Simulation summary

HSE06 predicts that a neutral Ga vacancy (site 3 of 3) in InGa5P6 (P2) (24-atom cell, from the pure elements) (remark: doubtful: it includes the strain energy of another functional's geometry) has a ΔEf of 5.2 eV. r2SCAN predicts that a neutral Na vacancy in KNaPdS2 (Cmc21) (50-atom cell, from the pure elements) has a ΔEf of 2.6 eV. SCAN gives a neutral indium-on-arsenic antisite in Ga2InN2As (P3m1) (24-atom cell, μi = μi(pure element)) (remark: doubtful: it includes the strain energy of another functional's geometry) a ΔEf of 1.4 eV. HSE06 predicts that the neutral potassium vacancy in TaHfK2O6 (Fm-3m) (40-atom cell, μi = μi(pure element)) (remark: doubtful: it includes the strain energy of another functional's geometry) has a ΔEf of 5.4 eV. PET-OMAD-S (machine-learned potential) gives a neutral N vacancy (next to 3 Hf and 3 Zr) in Hf6ZrC3N4 (C2/m) (42-atom cell, from the pure elements) a ΔEf of 3.4 eV. LAK predicts that neutral oxygen at an interstitial site in Sc2Se3 (scandium(III) selenide) (P-31c) (selenium-rich, 40 atoms/cell) (remark: doubtful: it includes the strain energy of another functional's geometry) has a ΔEf of -1.5 eV. LDA predicts that a neutral Y-on-Ir antisite in Y2IrRh (P4/mmm) (32-atom cell, from the pure elements) (remark: doubtful: it includes the strain energy of another functional's geometry) has a ΔEf of 1.9 eV. MS1 predicts that a neutral palladium-on-hafnium antisite in Pd2HfSi2 (I4/mmm) (25-atom cell, μi = μi(pure element)) (remark: doubtful: it includes the strain energy of another functional's geometry) has a ΔEf of 1.8 eV. HSE06 predicts that the neutral tellurium vacancy (site 2 of 5) in ordered W0.75Mo0.25Se0.75Te1.25 (Cm) (24-atom cell, μi = μi(pure element)) (remark: doubtful: it includes the strain energy of another functional's geometry) has a ΔEf of 2.8 eV. PBEsol gives neutral carbon at an interstitial site in β-elemental mercury (32-atom cell, μi = μi(pure element)) a ΔEf of 4.1 eV. PBEsol predicts that the neutral tantalum vacancy (6-fold site) in KTaO3 (potassium tantalum oxide) (C2/c) (40-atom cell, μi = μi(pure element)) has a ΔEf of 12.1 eV. PET-OMat-S (machine-learned potential) gives the neutral indium vacancy (site 2 of 4) in In8Ag4Eu (C2/m) (26-atom cell, μi = μi(pure element)) a ΔEf of 0.4 eV. r2SCAN gives a neutral copper-on-nickel antisite (site 2 of 2) in Al4CuNi2Pt (Pmmm) (32-atom cell, μi = μi(pure element)) a ΔEf of 0.9 eV. r2SCAN gives a neutral Ga vacancy in GaAl2P3 (P63mc) (36-atom cell, from the pure elements) a ΔEf of 5.0 eV. PBEsol gives the neutral silicon vacancy (site 3 of 3) in ordered Sn0.0625Ge0.75Si0.1875 (P3m1) (64-atom cell, μi = μi(pure element)) (remark: doubtful) a ΔEf of 1.9 eV. r2SCAN predicts that the neutral iridium vacancy in Ga4ZnIr (I4/mcm) (24-atom cell, μi = μi(pure element)) has a ΔEf of 2.2 eV. PBEsol predicts that a neutral Zn-on-Ga antisite in SrCa2Zn2Ga2 (R-3m) (28-atom cell, from the pure elements) has a ΔEf of 0.7 eV. PET-MAD-S 1.6 (machine-learned potential) gives the neutral silicon vacancy (site 2 of 3) in AlRh3La2Si4 (P-4m2) (30-atom cell, μi = μi(pure element)) a ΔEf of 1.6 eV. HSE06 predicts that a neutral Sn-on-Ir antisite (site 2 of 3) in Ca2Ir4Ga3Sn (P-4m2) (30-atom cell, from the pure elements) (remark: doubtful: it includes the strain energy of another functional's geometry) has a ΔEf of 1.4 eV. PBEsol gives the neutral indium vacancy (site 7 of 8) in In8N5As3 (P3m1) (48-atom cell, μi = μi(pure element)) (remark: doubtful: a reported test of magnetic order or of stability may not show what is said of it) a ΔEf of 3.4 eV. LDA predicts that a neutral Ge vacancy (site 1 of 7) in Sn3Si5CGe7 (Cm) (48-atom cell, from the pure elements) (remark: doubtful: it includes the strain energy of another functional's geometry) has a ΔEf of 1.1 eV. r2SCAN predicts that a neutral H interstitial in BaPdN (P42/mmc) (24-atom cell, from the pure elements) has a ΔEf of 0.3 eV. PBEsol gives a neutral titanium-on-zirconium antisite in ordered Hf0.5Zr0.5TiAs (I4mm) (30-atom cell, μi = μi(pure element)) a ΔEf of 0.6 eV. vdW-DF3-opt1 gives the neutral rhodium vacancy (next to 3 Cu and 9 Rh) in CuRh3 (P-6m2) (copper-rich, 36 atoms/cell) (remark: doubtful: it includes the strain energy of another functional's geometry) a ΔEf of 1.9 eV. r2SCAN predicts that the neutral arsenic vacancy (next to 2 B) in In2B2PAs3 (Cm) (32-atom cell, μi = μi(pure element)) has a ΔEf of 0.7 eV. PBEsol predicts that a neutral As-on-Ga antisite (site 2 of 7) in Ga7As5Sb2 (Cm) (42-atom cell, from the pure elements) has a ΔEf of 1.9 eV. r2SCAN+SOC predicts that a neutral Se vacancy (site 4 of 8) in a sheet of Zr2TaSnSe8 (36-atom cell, from the pure elements) (remark: doubtful: it includes the strain energy of another functional's geometry) has a ΔEf of 2.2 eV. r2SCAN+rVV10 gives a neutral molybdenum-on-aluminum antisite in MoAl2Sr3O9 (P-3m1) (45-atom cell, μi = μi(pure element)) (remark: doubtful: it includes the strain energy of another functional's geometry) a ΔEf of 3.0 eV. vdW-DF2 predicts that the neutral niobium vacancy in Al2Ru3Nb (P4/mmm) (24-atom cell, μi = μi(pure element)) (remark: doubtful: it includes the strain energy of another functional's geometry) has a ΔEf of 2.1 eV. HSE06 predicts that a neutral S vacancy (site 1 of 3) in TiSn3S6Se2 (C2) (24-atom cell, from the pure elements) (remark: doubtful: it includes the strain energy of another functional's geometry) has a ΔEf of 1.0 eV. PBEsol+D3(BJ) predicts that a neutral Si-on-Sn antisite in GeSi3C3Sn (C2) (32-atom cell, from the pure elements) (remark: doubtful: it includes the strain energy of another functional's geometry) has a ΔEf of -0.8 eV. r2SCAN gives the neutral nitrogen vacancy (site 2 of 3) in Ti7CN6 (C2/m) (42-atom cell, μi = μi(pure element)) a ΔEf of 3.0 eV.